DFT results

When NiPd2O4 [Cmmm] is calculated with GAM (remark: doubtful: the cell and its end members may not have kept one structure), the mixing enthalpy with respect to Cmmm Ni3O4 and Cmmm Pd3O4 is -27.40 meV per atom.